Zn2PBr (space group R3m) by DFT-LDA (remark: doubtful) => elastic tensor component C44 8.85 GPa, ν_H 0.348
Ge7C (space group P3m1) by GGA-PBEsol => lattice parameter a 3.823 Å, c lattice constant 12.72 Å
TaNbAs₂O₁₀ (space group Pmc2₁) by GGA-PBE (remark: doubtful) => hole eff. mass (directional harmonic avg.) 2.342 m_0
La₃In₄I (space group I4/mcm) by WC => computed E_g 0.0 eV
CaZnCd₂O₄ (space group P4̄2m) by vdW-DF2 => CBM effective mass 0.22 m_0
zincblende aluminum arsenide (space group F4̄3m), (1 1 0)-oriented surface, d_slab = 10.1 Å by BLYP => EA 4.1 eV [observed: AlAs (zincblende, F-43m): electron affinity 3.5 eV (298 K)]
Ag₄Bi₄Se₇S (space group R3m), neutral Agᵢ center, 32-atom simulation cell, with respect to the elemental phases by PET-MAD-S 1.6 (machine-learned potential) => formation energy 0.8 eV
HfTaC2 (space group P4/mmm) by PET-OMat-S (machine-learned potential) (remark: without LO-TO splitting) => highest-frequency Γ mode without LO–TO splitting 625 1/cm
InGaAl₂O₆ (space group P3̄m1), Ti_Al center, site fraction 1/8 by PET-OMat-S (machine-learned potential) => substitution energy E_sub 0.5 eV
CdBiO₂Br (space group P2₁/m) by GGA-PBEsol => shortest interatomic distance 2.131 Å
WTiO4 (space group I-4m2), (100) surface, 7.9 Å film by GGA-PBE => γ_surf 0.8 J/m²
TaMoGe₂Si₂, (100) film, slab thickness of about 8 Å, surface indexed in the ordered cell by GGA-PBEsol => lattice parameter a 3.280 Å, b 6.568 Å, nearest-neighbor distance averaged over all atoms 2.581 Å, z_max − z_min of the atomic positions 6.725 Å